cubic Al$_2$IrRh (110) (Fm$\bar{3}$m), film 6.3 angstroms in thickness by r2SCAN+SOC -> workfunction 4.93 eV
Nb3VGa2C2 (P3m1), (11-20) surface, 6.1 Å film by GGA-PBEsol -> workfunction 3.66 eV
monoclinic Ir$_2$SiSr$_2$ (010) (C2/c), film 9.2 angstroms in thickness by GGA-PBEsol -> workfunction 2.99 eV
TiRuCoAl (F-43m), (110) surface, 10.4 Å film by r2SCAN+rVV10 -> workfunction 4.57 eV
orthorhombic AuCsTe$_3$U (110) (Cmcm), film 12.5 angstroms in thickness by DFT-LDA -> workfunction 4.18 eV
orthorhombic C$_3$CrTaZr (010) (Imm2), film 8.9 angstroms in thickness by HSEsol -> workfunction 4.18 eV
monoclinic CoPt$_2$Rh$_6$ (100) (C2/m), film 10.8 angstroms in thickness by GGA-PBEsol -> workfunction 4.90 eV
cubic BCo$_6$Ta$_2$ (111) (Fm$\bar{3}$m), film 12.7 angstroms in thickness by r²SCAN (remark: doubtful) -> workfunction 5.26 eV
monoclinic As$_6$LaY$_5$ (010) (C2/m), film 12.3 angstroms in thickness by r2SCAN+SOC -> workfunction 3.85 eV
cubic CoCuTi$_2$ (110) (Fm$\bar{3}$m), film 4.2 angstroms in thickness by GGA-PBEsol -> workfunction 4.00 eV
tetragonal IrRh$_2$Zn (100) (I$\bar{4}$m2), film 5.7 angstroms in thickness by HSE -> workfunction 5.00 eV
cubic Cu$_2$MgY (110) (Fm$\bar{3}$m), film 4.6 angstroms in thickness by GGA-PBEsol -> workfunction 3.17 eV
tetragonal LaRhScSi$_2$ (100) (I$\bar{4}$m2), film 8.3 angstroms in thickness by HSE -> workfunction 3.32 eV
AgNi$_2$Si, film, in (110) orientation,, approximately 8 Å thick, indexed in the ordered unit cell, with Cu on the outermost Ag sites by GGA-PBEsol -> workfunction 4.67 eV
hexagonal GeMnTa (10$\bar{1}$0) (P$\bar{6}$2m), film 22.2 angstroms in thickness by r²SCAN (remark: doubtful) -> workfunction 4.21 eV
rhombohedral NiSi$_2$Sr (11$\bar{2}$0) (R3m), film 9.7 angstroms in thickness by r2SCAN+rVV10 -> workfunction 3.38 eV
Sc2HfNiCu2Al3 (Amm2), (010) surface, 12.0 Å film by HSE -> workfunction 3.58 eV
monoclinic BaCaZn (010) (C2/m), film 8.9 angstroms in thickness by DFT-LDA -> workfunction 1.17 eV
AuCu2Zn (I4/mmm), (100) surface, 7.5 Å film by r2SCAN+SOC -> workfunction 4.51 eV
tetragonal BiLa$_2$Te (001) (I4$_1$/amd), film 9.7 angstroms in thickness by DFT-LDA (remark: doubtful) -> workfunction 3.40 eV
Ta3Ge2 (P4/mbm), (100) surface, 10.2 Å film by HSE -> workfunction 4.44 eV
tetragonal Ga$_2$NY$_4$ (001) (I4/mmm), film 14.8 angstroms in thickness by GGA-PBEsol -> workfunction 2.86 eV
GdScGe (I4/mmm), (100) surface, 4.2 Å film by HSE12s -> workfunction 3.10 eV
rhombohedral Al$_4$Co$_2$Ir (0001) (R$\bar{3}$m), film 19.4 angstroms in thickness by vdW-DF -> workfunction 4.41 eV
La5CoAu2 (Pbam), (100) surface, 9.0 Å film by r²SCAN -> workfunction 2.63 eV
monoclinic HfNb$_2$Te$_6$ (C2/m), two-dimensional structure, 2-layer-thick film by r2SCAN+D3(BJ) -> workfunction 4.93 eV
CoCu5Al (I4mm), (100) surface, 6.5 Å film by GGA-PBEsol -> workfunction 4.41 eV
hexagonal Mg$_3$Pd$_2$RuSn$_3$ (10$\bar{1}$0) (P$\bar{6}$2m), film 19.7 angstroms in thickness by r2SCAN+SOC -> workfunction 4.35 eV
tetragonal Co$_3$Ni (100) (I4/mmm), film 7.0 angstroms in thickness by GGA-PBEsol -> workfunction 4.83 eV
rhombohedral AlCu$_4$Pt$_3$ (11$\bar{2}$0) (R3m), film 5.4 angstroms in thickness by GGA-PBEsol -> workfunction 4.77 eV
hexagonal Fe$_3$GaTa$_2$ (10$\bar{1}$0) (P6$_3$/mmc), film 8.3 angstroms in thickness by GGA-PBEsol -> workfunction 4.47 eV
CoGaGe (F-43m), (110) surface, 11.8 Å film by WC -> workfunction 4.68 eV